Computed values

Within harmonic transition-state theory on RPBE//rev-vdW-DF2, MoO(C2H4)F3(ads) → MoOF3(ads) + C2H4(ads) on Mo(110) is found to have a base-10 logarithm of the forward reaction rate constant in s⁻¹ at 200 °C of 10.0, a base-10 logarithm of the forward reaction rate constant in s⁻¹ at 300 °C of 10.5, a base-10 logarithm of the forward reaction rate constant in s⁻¹ at 400 °C of 10.8 and a base-10 logarithm of the per-site reverse rate constant in s⁻¹ at 300 °C and unit coverages of 3.3.

the surface step CH3C(CH2)CHC(CH2)CH2* + O* → CH3C(CH)CHC(CH2)CH2* + OH* on the (10-15) face of ruthenium was studied in harmonic transition-state theory on rev-vdW-DF2 (remark: this method missed its lab check on barriers), where its common logarithm of the rate constant of the forward reaction in s⁻¹ per site, at 200 °C and unit coverages equals -8.2, its common logarithm of the rate constant of the forward reaction in s⁻¹ per site, at 300 °C and unit coverages equals -4.6, its common logarithm of the rate constant of the forward reaction in s⁻¹ per site, at 400 °C and unit coverages equals -2.0 and its base-10 logarithm of the per-site reverse rate constant in s⁻¹ at 300 °C and unit coverages equals -0.1.